GaN (gallium(III) nitride), Mo<sub>Ga</sub>, charge +3, no free-carrier scattering, 1e20 defects/cm³
functional: r²SCAN + T-matrix and Boltzmann transport
remark: this method missed its lab check on dopants that give free carriers; the defect's scattering is probably a little low
⟨τ<sub>ph</sub>-def⁻¹⟩ at 1 THz (IFC perturbation only): 0.058 ns⁻¹
⟨τ<sub>ph</sub>-def⁻¹⟩ at 1.5 THz (IFC perturbation only): 0.31 ns⁻¹
⟨τ<sub>ph</sub>-def⁻¹⟩ at 2 THz (IFC perturbation only): 1.0 ns⁻¹
⟨τ<sub>ph</sub>-def⁻¹⟩ at 3 THz (IFC perturbation only): 6.3 ns⁻¹
⟨τ<sub>ph</sub>-def⁻¹⟩ at 4 THz (IFC perturbation only): 34 ns⁻¹
⟨τ<sub>ph</sub>-def⁻¹⟩ at 6 THz (IFC perturbation only): 87 ns⁻¹

3C-SiC [F-43m], Pb on Si's site, neutral, 1e20 defects/cm³
functional: r²SCAN + T-matrix and Boltzmann transport
remark: this method missed its lab check
⟨τ<sub>ph</sub>-def⁻¹⟩ at 2 THz (IFC perturbation only): 0.024 ns⁻¹
⟨τ<sub>ph</sub>-def⁻¹⟩ at 3 THz (IFC perturbation only): 0.16 ns⁻¹
⟨τ<sub>ph</sub>-def⁻¹⟩ at 4 THz (IFC perturbation only): 0.77 ns⁻¹
⟨τ<sub>ph</sub>-def⁻¹⟩ at 6 THz (IFC perturbation only): 12 ns⁻¹
⟨τ<sub>ph</sub>-def⁻¹⟩ at 8 THz (IFC perturbation only): 89 ns⁻¹
⟨τ<sub>ph</sub>-def⁻¹⟩ at 12 THz (IFC perturbation only): 31 ns⁻¹

Si (silicon), Zn<sub>i</sub>, neutral, 1e20 defects/cm³
functional: HSE06 (partly with r²SCAN force constants) + T-matrix and Boltzmann transport
remark: the same calculation in r2SCAN missed its lab check; from a small supercell, whose images affect the defect strongly
⟨τ<sub>ph</sub>-def⁻¹⟩ at 1 THz (IFC perturbation only): 0.030 ns⁻¹
⟨τ<sub>ph</sub>-def⁻¹⟩ at 1.5 THz (IFC perturbation only): 0.16 ns⁻¹
⟨τ<sub>ph</sub>-def⁻¹⟩ at 2 THz (IFC perturbation only): 0.54 ns⁻¹
⟨τ<sub>ph</sub>-def⁻¹⟩ at 3 THz (IFC perturbation only): 6.0 ns⁻¹
⟨τ<sub>ph</sub>-def⁻¹⟩ at 4 THz (IFC perturbation only): 42 ns⁻¹
⟨τ<sub>ph</sub>-def⁻¹⟩ at 6 THz (IFC perturbation only): 27 ns⁻¹

ZnO (zinc(II) oxide), N<sub>O</sub>, charge -1, no free-carrier scattering, 1e20 defects/cm³
functional: HSE06 (partly with r²SCAN force constants) + T-matrix and Boltzmann transport
remark: the same calculation in r2SCAN missed its lab check on dopants that give free carriers; the defect's scattering is probably a little low
⟨τ<sub>ph</sub>-def⁻¹⟩ at 1.5 THz (IFC perturbation only): 0.24 ns⁻¹
⟨τ<sub>ph</sub>-def⁻¹⟩ at 2 THz (IFC perturbation only): 0.68 ns⁻¹
⟨τ<sub>ph</sub>-def⁻¹⟩ at 3 THz (IFC perturbation only): 10 ns⁻¹
⟨τ<sub>ph</sub>-def⁻¹⟩ at 4 THz (IFC perturbation only): 8.7 ns⁻¹

β-gallia [C2/m], Se<sub>O</sub>, threefold (two octahedral Ga neighbors) O site, neutral, 1e20 defects/cm³
functional: r²SCAN + T-matrix and Boltzmann transport
remark: this method missed its lab check
⟨τ<sub>ph</sub>-def⁻¹⟩ at 1.5 THz (IFC perturbation only): 0.71 ns⁻¹
⟨τ<sub>ph</sub>-def⁻¹⟩ at 2 THz (IFC perturbation only): 3.4 ns⁻¹
⟨τ<sub>ph</sub>-def⁻¹⟩ at 3 THz (IFC perturbation only): 22 ns⁻¹
⟨τ<sub>ph</sub>-def⁻¹⟩ at 4 THz (IFC perturbation only): 76 ns⁻¹
⟨τ<sub>ph</sub>-def⁻¹⟩ at 6 THz (IFC perturbation only): 68 ns⁻¹

AlN (aluminum nitride), Pb<sub>Al</sub>, charge -1, no free-carrier scattering, 1e20 defects/cm³
functional: PBEsol (partly with r²SCAN force constants) + T-matrix and Boltzmann transport
remark: the same calculation in r2SCAN missed its lab check on dopants that give free carriers; the defect's scattering is probably a little low
⟨τ<sub>ph</sub>-def⁻¹⟩ at 2 THz (IFC perturbation only): 1.9 ns⁻¹
⟨τ<sub>ph</sub>-def⁻¹⟩ at 3 THz (IFC perturbation only): 21 ns⁻¹
⟨τ<sub>ph</sub>-def⁻¹⟩ at 4 THz (IFC perturbation only): 240 ns⁻¹
⟨τ<sub>ph</sub>-def⁻¹⟩ at 6 THz (IFC perturbation only): 130 ns⁻¹
⟨τ<sub>ph</sub>-def⁻¹⟩ at 8 THz (IFC perturbation only): 110 ns⁻¹
⟨τ<sub>ph</sub>-def⁻¹⟩ at 12 THz (IFC perturbation only): 83 ns⁻¹

baddeleyite-type hafnium dioxide, Nb<sub>Hf</sub>, charge +1, no free-carrier scattering, 1e20 defects/cm³
functional: HSE06 (partly with r²SCAN force constants) + T-matrix and Boltzmann transport
remark: the same calculation in r2SCAN missed its lab check on dopants that give free carriers; the defect's scattering is probably a little low; the host's anharmonic force constants fit less well than usual
⟨τ<sub>ph</sub>-def⁻¹⟩ at 1.5 THz (IFC perturbation only): 0.29 ns⁻¹
⟨τ<sub>ph</sub>-def⁻¹⟩ at 2 THz (IFC perturbation only): 1.1 ns⁻¹
⟨τ<sub>ph</sub>-def⁻¹⟩ at 3 THz (IFC perturbation only): 8.5 ns⁻¹
⟨τ<sub>ph</sub>-def⁻¹⟩ at 4 THz (IFC perturbation only): 15 ns⁻¹
⟨τ<sub>ph</sub>-def⁻¹⟩ at 6 THz (IFC perturbation only): 20 ns⁻¹
⟨τ<sub>ph</sub>-def⁻¹⟩ at 8 THz (IFC perturbation only): 33 ns⁻¹

α-aluminium oxide, As<sub>O</sub>, charge +5, As relaxed off the site, like an interstitial beside a vacancy, no free-carrier scattering, 1e20 defects/cm³
functional: r²SCAN + T-matrix and Boltzmann transport
remark: this method missed its lab check on dopants that give free carriers; the defect's scattering is probably a little low
⟨τ<sub>ph</sub>-def⁻¹⟩ at 2 THz (IFC perturbation only): 6.7 ns⁻¹
⟨τ<sub>ph</sub>-def⁻¹⟩ at 3 THz (IFC perturbation only): 240 ns⁻¹
⟨τ<sub>ph</sub>-def⁻¹⟩ at 4 THz (IFC perturbation only): 150 ns⁻¹
⟨τ<sub>ph</sub>-def⁻¹⟩ at 6 THz (IFC perturbation only): 380 ns⁻¹
⟨τ<sub>ph</sub>-def⁻¹⟩ at 8 THz (IFC perturbation only): 340 ns⁻¹
⟨τ<sub>ph</sub>-def⁻¹⟩ at 12 THz (IFC perturbation only): 310 ns⁻¹

cubic boron arsenide, F<sub>i</sub>, charge -1, no free-carrier scattering, 1e20 defects/cm³
functional: HSE06 (partly with r²SCAN force constants) + T-matrix and Boltzmann transport
remark: the same calculation in r2SCAN missed its lab check on dopants that give free carriers
⟨τ<sub>ph</sub>-def⁻¹⟩ at 1.5 THz (IFC perturbation only): 0.10 ns⁻¹
⟨τ<sub>ph</sub>-def⁻¹⟩ at 2 THz (IFC perturbation only): 0.32 ns⁻¹
⟨τ<sub>ph</sub>-def⁻¹⟩ at 3 THz (IFC perturbation only): 1.6 ns⁻¹
⟨τ<sub>ph</sub>-def⁻¹⟩ at 4 THz (IFC perturbation only): 7.8 ns⁻¹
⟨τ<sub>ph</sub>-def⁻¹⟩ at 6 THz (IFC perturbation only): 19 ns⁻¹
⟨τ<sub>ph</sub>-def⁻¹⟩ at 8 THz (IFC perturbation only): 12 ns⁻¹

zinc-blende InP [F-43m], Ca on In's site, charge -1, no free-carrier scattering, 1e20 defects/cm³
functional: PBEsol (partly with r²SCAN force constants) + T-matrix and Boltzmann transport
remark: the same calculation in r2SCAN missed its lab check on dopants that give free carriers; the defect's scattering is probably a little low
⟨τ<sub>ph</sub>-def⁻¹⟩ at 0.5 THz (IFC perturbation only): 0.23 ns⁻¹
⟨τ<sub>ph</sub>-def⁻¹⟩ at 1 THz (IFC perturbation only): 12 ns⁻¹
⟨τ<sub>ph</sub>-def⁻¹⟩ at 1.5 THz (IFC perturbation only): 93 ns⁻¹
⟨τ<sub>ph</sub>-def⁻¹⟩ at 2 THz (IFC perturbation only): 45 ns⁻¹
⟨τ<sub>ph</sub>-def⁻¹⟩ at 3 THz (IFC perturbation only): 2.6 ns⁻¹

zinc-blende GaAs [F-43m], K on Ga's site, charge -2, K relaxed off the site, no free-carrier scattering, 1e20 defects/cm³
functional: HSE06 (partly with r²SCAN force constants) + T-matrix and Boltzmann transport
remark: the same calculation in r2SCAN missed its lab check on dopants that give free carriers; the defect's scattering is probably a little low; from a small supercell, whose images affect the defect strongly; rough, as an atom is too loosely held to be harmonic
⟨τ<sub>ph</sub>-def⁻¹⟩ at 0.5 THz (IFC perturbation only): 0.23 ns⁻¹
⟨τ<sub>ph</sub>-def⁻¹⟩ at 1 THz (IFC perturbation only): 45 ns⁻¹
⟨τ<sub>ph</sub>-def⁻¹⟩ at 1.5 THz (IFC perturbation only): 54 ns⁻¹
⟨τ<sub>ph</sub>-def⁻¹⟩ at 2 THz (IFC perturbation only): 100 ns⁻¹
⟨τ<sub>ph</sub>-def⁻¹⟩ at 3 THz (IFC perturbation only): 78 ns⁻¹
⟨τ<sub>ph</sub>-def⁻¹⟩ at 4 THz (IFC perturbation only): 32 ns⁻¹

diamond (carbon), N<sub>i</sub>, charge -1, no free-carrier scattering, 1e20 defects/cm³
functional: PBEsol (partly with r²SCAN force constants) + T-matrix and Boltzmann transport
remark: the same calculation in r2SCAN missed its lab check on dopants that give free carriers; from a small supercell, whose images affect the defect strongly
⟨τ<sub>ph</sub>-def⁻¹⟩ at 4 THz (IFC perturbation only): 0.10 ns⁻¹
⟨τ<sub>ph</sub>-def⁻¹⟩ at 6 THz (IFC perturbation only): 0.60 ns⁻¹
⟨τ<sub>ph</sub>-def⁻¹⟩ at 8 THz (IFC perturbation only): 2.9 ns⁻¹
⟨τ<sub>ph</sub>-def⁻¹⟩ at 12 THz (IFC perturbation only): 18 ns⁻¹
⟨τ<sub>ph</sub>-def⁻¹⟩ at 16 THz (IFC perturbation only): 80 ns⁻¹
⟨τ<sub>ph</sub>-def⁻¹⟩ at 24 THz (IFC perturbation only): 80 ns⁻¹

zinc-blende AlP [F-43m], B on P's site, charge -2, no free-carrier scattering, 1e20 defects/cm³
functional: HSE06 (partly with r²SCAN force constants) + T-matrix and Boltzmann transport
remark: the same calculation in r2SCAN missed its lab check on dopants that give free carriers; the defect's scattering is probably a little low
⟨τ<sub>ph</sub>-def⁻¹⟩ at 1 THz (IFC perturbation only): 0.010 ns⁻¹
⟨τ<sub>ph</sub>-def⁻¹⟩ at 1.5 THz (IFC perturbation only): 0.074 ns⁻¹
⟨τ<sub>ph</sub>-def⁻¹⟩ at 2 THz (IFC perturbation only): 0.27 ns⁻¹
⟨τ<sub>ph</sub>-def⁻¹⟩ at 3 THz (IFC perturbation only): 2.3 ns⁻¹
⟨τ<sub>ph</sub>-def⁻¹⟩ at 4 THz (IFC perturbation only): 13 ns⁻¹
⟨τ<sub>ph</sub>-def⁻¹⟩ at 6 THz (IFC perturbation only): 15 ns⁻¹

MgO [Fm-3m], interstitial Zn, charge +2, no free-carrier scattering, 1e20 defects/cm³
functional: r²SCAN + T-matrix and Boltzmann transport
remark: this method missed its lab check on dopants that give free carriers; the defect's scattering is probably a little low
⟨τ<sub>ph</sub>-def⁻¹⟩ at 2 THz (IFC perturbation only): 500 ns⁻¹
⟨τ<sub>ph</sub>-def⁻¹⟩ at 3 THz (IFC perturbation only): 640 ns⁻¹
⟨τ<sub>ph</sub>-def⁻¹⟩ at 4 THz (IFC perturbation only): 540 ns⁻¹
⟨τ<sub>ph</sub>-def⁻¹⟩ at 6 THz (IFC perturbation only): 350 ns⁻¹
⟨τ<sub>ph</sub>-def⁻¹⟩ at 8 THz (IFC perturbation only): 190 ns⁻¹
⟨τ<sub>ph</sub>-def⁻¹⟩ at 12 THz (IFC perturbation only): 310 ns⁻¹

zincblende boron phosphide [F-43m], Co<sub>B</sub>, charge +1, 1 unpaired electron, no free-carrier scattering, 1e20 defects/cm³
functional: r²SCAN + T-matrix and Boltzmann transport
remark: this method missed its lab check on dopants that give free carriers; leaves out scattering by the defect's spin or reorientation; rough, as its spin state depends on the k-points
⟨τ<sub>ph</sub>-def⁻¹⟩ at 1.5 THz (IFC perturbation only): 1.5 ns⁻¹
⟨τ<sub>ph</sub>-def⁻¹⟩ at 2 THz (IFC perturbation only): 6.2 ns⁻¹
⟨τ<sub>ph</sub>-def⁻¹⟩ at 3 THz (IFC perturbation only): 88 ns⁻¹
⟨τ<sub>ph</sub>-def⁻¹⟩ at 4 THz (IFC perturbation only): 550 ns⁻¹
⟨τ<sub>ph</sub>-def⁻¹⟩ at 6 THz (IFC perturbation only): 110 ns⁻¹
⟨τ<sub>ph</sub>-def⁻¹⟩ at 8 THz (IFC perturbation only): 150 ns⁻¹

ZnInGaO<sub>4</sub> (indium gallium zinc oxide) [R3m], Sb<sub>Ga</sub>, ordered model, charge +2, no free-carrier scattering, 1e20 defects/cm³
functional: r²SCAN + T-matrix and Boltzmann transport
remark: this method missed its lab check on dopants that give free carriers; the defect's scattering is probably a little low; the real, disordered material conducts heat much less well
⟨τ<sub>ph</sub>-def⁻¹⟩ at 0.5 THz (IFC perturbation only): 0.0084 ns⁻¹
⟨τ<sub>ph</sub>-def⁻¹⟩ at 1 THz (IFC perturbation only): 0.12 ns⁻¹
⟨τ<sub>ph</sub>-def⁻¹⟩ at 1.5 THz (IFC perturbation only): 0.61 ns⁻¹
⟨τ<sub>ph</sub>-def⁻¹⟩ at 2 THz (IFC perturbation only): 2.0 ns⁻¹
⟨τ<sub>ph</sub>-def⁻¹⟩ at 3 THz (IFC perturbation only): 34 ns⁻¹
⟨τ<sub>ph</sub>-def⁻¹⟩ at 4 THz (IFC perturbation only): 38 ns⁻¹

cubic indium sesquioxide, Al<sub>i</sub>, charge +3, no free-carrier scattering, 1e20 defects/cm³
functional: PBEsol (partly with r²SCAN force constants) + T-matrix and Boltzmann transport
remark: the same calculation in r2SCAN missed its lab check on dopants that give free carriers; the defect's scattering is probably a little low
⟨τ<sub>ph</sub>-def⁻¹⟩ at 0.5 THz (IFC perturbation only): 0.29 ns⁻¹
⟨τ<sub>ph</sub>-def⁻¹⟩ at 1 THz (IFC perturbation only): 6.8 ns⁻¹
⟨τ<sub>ph</sub>-def⁻¹⟩ at 1.5 THz (IFC perturbation only): 69 ns⁻¹
⟨τ<sub>ph</sub>-def⁻¹⟩ at 2 THz (IFC perturbation only): 99 ns⁻¹
⟨τ<sub>ph</sub>-def⁻¹⟩ at 3 THz (IFC perturbation only): 140 ns⁻¹
⟨τ<sub>ph</sub>-def⁻¹⟩ at 4 THz (IFC perturbation only): 140 ns⁻¹

zincblende GeSi [F-43m], Zr<sub>Si</sub>, ordered model, neutral, Zr relaxed off the site, 1e20 defects/cm³
functional: PBEsol (partly with r²SCAN force constants) + T-matrix and Boltzmann transport
remark: the same calculation in r2SCAN missed its lab check; from a small supercell, whose images affect the defect strongly; the real, disordered material conducts heat much less well
⟨τ<sub>ph</sub>-def⁻¹⟩ at 0.5 THz (IFC perturbation only): 0.068 ns⁻¹
⟨τ<sub>ph</sub>-def⁻¹⟩ at 1 THz (IFC perturbation only): 1.3 ns⁻¹
⟨τ<sub>ph</sub>-def⁻¹⟩ at 1.5 THz (IFC perturbation only): 9.9 ns⁻¹
⟨τ<sub>ph</sub>-def⁻¹⟩ at 2 THz (IFC perturbation only): 100 ns⁻¹
⟨τ<sub>ph</sub>-def⁻¹⟩ at 3 THz (IFC perturbation only): 100 ns⁻¹
⟨τ<sub>ph</sub>-def⁻¹⟩ at 4 THz (IFC perturbation only): 94 ns⁻¹

AlAs (aluminum arsenide), Li<sub>Al</sub>, charge -2, no free-carrier scattering, 1e20 defects/cm³
functional: HSE06 (partly with r²SCAN force constants) + T-matrix and Boltzmann transport
remark: the same calculation in r2SCAN missed its lab check on dopants that give free carriers; the defect's scattering is probably a little low; the change in the bonds probably reaches beyond the atoms calculated
⟨τ<sub>ph</sub>-def⁻¹⟩ at 0.5 THz (IFC perturbation only): 0.024 ns⁻¹
⟨τ<sub>ph</sub>-def⁻¹⟩ at 1 THz (IFC perturbation only): 0.44 ns⁻¹
⟨τ<sub>ph</sub>-def⁻¹⟩ at 1.5 THz (IFC perturbation only): 3.4 ns⁻¹
⟨τ<sub>ph</sub>-def⁻¹⟩ at 2 THz (IFC perturbation only): 37 ns⁻¹
⟨τ<sub>ph</sub>-def⁻¹⟩ at 3 THz (IFC perturbation only): 79 ns⁻¹
⟨τ<sub>ph</sub>-def⁻¹⟩ at 4 THz (IFC perturbation only): 69 ns⁻¹

bromellite (beryllia), Li<sub>Be</sub>, charge -1, no free-carrier scattering, 1e20 defects/cm³
functional: PBEsol (partly with r²SCAN force constants) + T-matrix and Boltzmann transport
remark: the same calculation in r2SCAN missed its lab check on dopants that give free carriers; the defect's scattering is probably a little low
⟨τ<sub>ph</sub>-def⁻¹⟩ at 3 THz (IFC perturbation only): 0.33 ns⁻¹
⟨τ<sub>ph</sub>-def⁻¹⟩ at 4 THz (IFC perturbation only): 1.2 ns⁻¹
⟨τ<sub>ph</sub>-def⁻¹⟩ at 6 THz (IFC perturbation only): 8.9 ns⁻¹
⟨τ<sub>ph</sub>-def⁻¹⟩ at 8 THz (IFC perturbation only): 62 ns⁻¹
⟨τ<sub>ph</sub>-def⁻¹⟩ at 12 THz (IFC perturbation only): 66 ns⁻¹
⟨τ<sub>ph</sub>-def⁻¹⟩ at 16 THz (IFC perturbation only): 65 ns⁻¹